Simulation summary

1. HCOOH/Ru(0001) precovered with cod at a density of 1.3 nm⁻², 1.59 nm² cell, cod: 1,5-cyclooctadiene: optB88-vdW//rev-vdW-DF2 (remark: the same calculation in rev-vdW-DF2 missed its lab check on clean surfaces; the clean surface's cell may differ in width) E_ads − E_ads(clean surface), positive if weaker 0.10 eV
2. SiH₂Cl adsorbed at Co/Si-terminated CoSi(100) with 0.6 nm⁻² of pre-adsorbed iPr-dad, 1.56 nm² cell, iPr-dad: 1,4-diisopropyl-1,4-diazabutadiene: optB88-vdW//rev-vdW-DF2 (remark: the same calculation in rev-vdW-DF2 missed its lab check on clean surfaces; the clean surface's cell may differ in width) E_ads − E_ads(clean surface), positive if weaker -0.15 eV
3. NH₂NH* on Ir(111) with C5H5 preadsorbed at 1.9 nm⁻², slab area 1.61 × 10⁻¹⁴ cm² per cell: RPBE//rev-vdW-DF2 (remark: the same calculation in rev-vdW-DF2 missed its lab check on clean surfaces; the layer has a lower arrangement that the search missed; the clean surface's cell may differ in width) E_ads − E_ads(clean surface), positive if weaker 0.56 eV
4. atomic H adsorbed on Mo(110) precovered with 1.7 PhMe per nm², 1.75 nm² cell: RPBE//rev-vdW-DF2 (remark: the same calculation in rev-vdW-DF2 missed its lab check on clean surfaces; the search may have missed a lower arrangement of the layer; the clean surface's cell may differ in width) E_ads − E_ads(clean surface), positive if weaker -0.07 eV